(110) face of bare molybdenum, ordered monolayer of the carboxylic acid C3H6O2 (R-COOH → RCOO* + ½ H2, R = ethyl), areal density 4.77 nm⁻², 1-molecule supercell; rev-vdW-DF2 (remark: not checked against measurements; a carboxylate has bent over, and binds through its carbon too); SAM formation energy per molecule vs the unfunctionalized surface and gas-phase precursor (negative if exothermic) -2.39 eV; area-normalised energy of reaction between the uncoated substrate and the vapour (negative when exothermic) -11.4 eV/nm²
Hf(NMe2)4 adsorbed on TiN(111), with a full layer of O in the places of the next N, and H on one O in three, coverage 0.62 per nm², reacted: HfC8H27N4 (with H3 from the surface, on O); rev-vdW-DF2 (remark: not checked against measurements; an idealized termination; other products may be lower); energy of reactive adsorption from the gas phase, negative for exothermic adsorption -2.78 eV
bare Mo(110) versus amorphous Si3N4 with 4.3 NH2 and 4.3 NH per nm², initial uptake of MoCl5 after the inhibitor butanoic acid (100 Pa; a layer with a one-molecule gap in each cell wherever it stays), precursor gas at 10 Pa; transition-state theory on r2SCAN+rVV10 (no better than guessing on published processes) (remark: this method missed its lab check on sticking probabilities; first steps on ideal surfaces, not a film's selectivity; one patch of a glass that a learned potential made; the slab has a lower form; this approach missed its lab check on selectivity; uptake on Si3N4 is rough); log10 uptake rate on Mo(110) minus log10 uptake rate on Si3N4 at 250 °C 9.9
clean (110) surface of NiAl, surface Al atom (bonded to 6 Ni and 2 Al, and to C and Al of the adsorbate; 0.3 Å above the adsorbate-free surface's top heavy atom) beside intact adsorbed AlEt3, coverage 1.08 × 10¹⁴ cm⁻²; r2SCAN ΔSCF on r2SCAN+rVV10 geometries (remark: its lab check passed, but had no case like this); XPS chemical shift of Al 2p3/2 from the substrate component 0.19 eV; ΔBE_initial(Al 2p3/2) vs. substrate peak 0.27 eV; final-state term of ΔE_B(Al 2p3/2) relative to the substrate peak -0.08 eV